Calculated properties

hybrid DFT (HSE06) predicts that monoclinic CeN₄Y₃ (space group P2/c, #13) has a calculated bandgap of 0.00 eV.
DFT (r2SCAN) gives FrAuTl2 (space group Cmcm) an imaginary dielectric function ε_2 (interband only) at 0.5 eV of 34, an imaginary dielectric function ε_2 (interband only) at 0.75 eV of 13, an imaginary dielectric function ε_2 (interband only) at 1 eV of 10, an imaginary dielectric function ε_2 (interband only) at 1.25 eV of 13, an imaginary dielectric function ε_2 (interband only) at 1.5 eV of 17 and an imaginary dielectric function ε_2 (interband only) at 2 eV of 12.
r²SCAN+U predicts that MnP2O7 (space group P-1) has a site-averaged Mn spin moment (incl. induced contributions) of 3 μB.
DFT (r2SCAN) predicts that orthorhombic Al₂IrY (space group Cmcm, #63) has a mean Bader atomic volume of yttrium of 15.8 Å3, a mean Bader atomic volume of iridium of 37.2 Å3 and a mean Bader atomic volume of aluminum of 11.6 Å3.